{"formula": "NH2NH coadsorbed with EtCp on Rh(111) (EtCp preadsorbed at 1.9 nm⁻²)", "case": "1.57 nm² cell", "xc": "rev-vdW-DF2", "shortest adsorbate-to-substrate N–Rh bond distance [Å]": 2.08, "r(N–H) within the adsorbate [Å]": 1.03, "N–N bond distance in the adsorbate [Å]": 1.45}